Computed values

## clean (10-10) surface of GaN, surface Ga atom (bonded to 3 N, and to Cl of the adsorbate; level with the adsorbate-free surface's top heavy atom; one of 2 alike) beside intact adsorbed HfCl4, adsorbate coverage of 1.01 per nm²
r²SCAN on r²SCAN+rVV10 geometries results
Bader effective charge of gallium in the ground state: 1.58 e
QTAIM charge of Ga in the presence of the core hole, including the hole's charge: 1.87 e

## bare GaAs(110), surface Ga atom (bonded to 3 As, and to N of the adsorbate; 0.3 Å below the adsorbate-free surface's top heavy atom; one of 2 alike) beside intact adsorbed Ti(NMe2)4, coverage 0.74 per nm²
r²SCAN on r²SCAN+rVV10 geometries results
Bader effective charge of gallium in the ground state: 0.86 e
QTAIM charge of Ga in the presence of the core hole, including the hole's charge: 0.82 e
range of initial-state Ga 2p3/2 core-level shifts among like atoms (max − min): 0.08 eV